V2RhGe (space group P21/m) / r2SCAN / formation energy from the elements: -0.44 eV/atom
Ba3AcSb3 (space group Cc) / r2SCAN+rVV10 / formation energy from the elements: -1.39 eV/atom
Al3Ag5 (space group Pmm2, #25) / r2SCAN / formation energy from the elements: -0.02 eV/atom
CrGeOS (space group Amm2, #38) / r2SCAN+rVV10 / formation energy from the elements: -0.87 eV/atom
C7H5FO2 (fluorobenzoic acid) (space group P21/c, #14) / r2SCAN+rVV10 / formation energy from the elements: -0.43 eV/atom
Sn4Sb3Te (space group Cmmm) / r2SCAN+rVV10 / formation energy from the elements: -0.07 eV/atom
Fe14TiGe (space group Cmmm, #65) / r2SCAN / formation energy from the elements: -0.07 eV/atom
In2Se3 (space group R-3) / r2SCAN+rVV10 / formation energy from the elements: -0.63 eV/atom [expt.: In2Se3 (hexagonal): formation enthalpy -343 kJ/mol]